First-principles data

Task: estimate the HSE06 hybrid DFT result for the V<sub>Zn</sub><sup>0</sup> defect (site 1 of 4) in Hf<sub>3</sub>CuZn<sub>8</sub> in Cm (36 atoms per supercell).
Answer: N(E) within ~0.4 eV of E<sub>F</sub> 0.474 states/eV per atom